Calculated properties

When Mg2La2ZnCdIn2 (space group P-4m2) is calculated with BLYP (remark: doubtful: it includes the strain energy of another functional's geometry), the alloy formation enthalpy from the F$\bar{4}$3m parent compounds MgLaZnIn and MgLaCdIn is 0.349 meV/atom.